Calculated properties

According to DFT-PBEsol, Ni4Pt3 in #44 has a density of states within about 0.2 eV of the Fermi level of 1.571 states/eV per atom, a spin polarisation near the Fermi level of -55.56 % and a largest spin moment on one atom of 0.716 μB.

At the vdW-DF level, Ta2Ga in #139 (on the lattice of Ta2Cd) shows a density of states within about 0.2 eV of the Fermi level of 0.892 states/eV per atom and a mean Fermi velocity of 3.491 10⁵ m/s.

According to DFT-PBEsol, NbAu6Ag in C2/m (-1.2% uniaxial strain along [001]) has a density of states within about 0.2 eV of the Fermi level of 0.453 states/eV per atom, an energy relative to the unstrained cell of 0.548 meV/atom and a uniaxial stress, positive in tension of -0.867 GPa.

At the DFT-r2SCAN level, WPt2S4Te2 in C2/m (remark: doubtful: a missing or small moment may come from starting with too little spin, or none) shows a density of states within about 0.2 eV of the Fermi level of 0.736 states/eV per atom.

At the DFT-HSE06 level, V2CO in #194 (+2.4% shear strain between [0001] and [1-100]) shows a density of states within about 0.2 eV of the Fermi level of 0.333 states/eV per atom, an energy relative to the unstrained cell of 1.499 meV/atom and a shear stress of 2.240 GPa.

According to DFT-r2SCAN, RuMoN2 in R-3m (on the lattice of TiMoN2) has a density of states within about 0.2 eV of the Fermi level of 0.960 states/eV per atom and a mean Fermi velocity of 3.077 10⁵ m/s.

At the DFT-PBEsol level, bismuth-IV in #64 (-0.75% biaxial strain in the (010) plane) shows a density of states within about 0.2 eV of the Fermi level of 0.547 states/eV per atom, an energy relative to the unstrained cell of 0.671 meV/atom and a mean in-plane stress, positive in tension of -0.604 GPa.

At the optB88-vdW level, LaZnGe2 in #11 shows a density of states within about 0.2 eV of the Fermi level of 0.344 states/eV per atom.

According to DFT-HSE06, Zr6PdBi2 in #189 has a density of states within about 0.2 eV of the Fermi level of 0.498 states/eV per atom.

At the vdW-DF2 level, Ni2CdZnSe4 in #121 shows a density of states within about 0.2 eV of the Fermi level of 0.884 states/eV per atom.

At the DFT-PBEsol level, Cr2Ni2C in #166 (on the lattice of Cr2Rh2C) shows a density of states within about 0.2 eV of the Fermi level of 1.369 states/eV per atom, a spin polarisation near the Fermi level of -14.56 % and a largest spin moment on one atom of 0.358 μB.

At the vdW-DF-cx level, Sc3Cu2Hg in #123 shows a density of states within about 0.2 eV of the Fermi level of 0.760 states/eV per atom.

According to WC, Sc5Ag4In in #123 (+2.25% biaxial strain in the (001) plane, other dimensions held) has a density of states within about 0.2 eV of the Fermi level of 0.911 states/eV per atom.

At the DFT-PBEsol level, SrRu2Ge2 in #139 shows a density of states within about 0.2 eV of the Fermi level of 0.467 states/eV per atom, a shear modulus (Hill average) of 55.59 GPa, a Young's modulus (Hill average) of 138.7 GPa, an elastic constant C11 of 179.4 GPa, an elastic constant C12 of 53.96 GPa and an elastic constant C13 of 61.87 GPa.

At the BLYP level, CaYB2Se6 in #148 (remark: doubtful: the average over energy may be far from the value at the Fermi level itself, and can even change the other way) shows a density of states within about 0.2 eV of the Fermi level of 0.747 states/eV per atom.

At the optB88-vdW level, Hf3Ta3Si4 in #38 (+2% uniaxial strain along [100]) shows a density of states within about 0.2 eV of the Fermi level of 0.315 states/eV per atom.

At the DFT-r2SCAN level, ZrNb3WN5 in Imm2 shows a density of states within about 0.2 eV of the Fermi level of 0.306 states/eV per atom.

According to DFT (LDA), Hf6Ga2Si in #123 has a density of states within about 0.2 eV of the Fermi level of 1.003 states/eV per atom.

At the DFT-r2SCAN level, AgPtCu2 in #13 (+1% biaxial strain in the (001) plane) shows a density of states within about 0.2 eV of the Fermi level of 0.357 states/eV per atom, an energy relative to the unstrained cell of 2.252 meV/atom and a mean in-plane stress, positive in tension of 2.565 GPa.

According to DFT-PBEsol, Ir7Sn in #225 (+1.6% uniaxial strain along [110]) has a density of states within about 0.2 eV of the Fermi level of 0.816 states/eV per atom, an energy relative to the unstrained cell of 5.167 meV/atom and a uniaxial stress, positive in tension of 6.977 GPa.

According to DFT-HSE06, Ta3MoN2 in #156 (-3% biaxial strain in the (0001) plane) has a density of states within about 0.2 eV of the Fermi level of 0.399 states/eV per atom, an energy relative to the unstrained cell of 20.40 meV/atom and a mean in-plane stress, positive in tension of -7.383 GPa.

According to DFT-r2SCAN, Ti3MoSi4 in #6 (-1.5% biaxial strain in the (001) plane) has a density of states within about 0.2 eV of the Fermi level of 0.524 states/eV per atom, an energy relative to the unstrained cell of 7.050 meV/atom and a mean in-plane stress, positive in tension of -4.908 GPa.

According to DFT-r2SCAN, TaZnCd2In3 in #12 has a density of states within about 0.2 eV of the Fermi level of 0.244 states/eV per atom.

According to DFT (LDA), TaRuCo2 in #123 (-1.2% uniaxial strain along [100]) has a density of states within about 0.2 eV of the Fermi level of 0.981 states/eV per atom, a mean Fermi velocity of 3.369 10⁵ m/s, an energy relative to the unstrained cell of 1.295 meV/atom and a uniaxial stress, positive in tension of -2.841 GPa.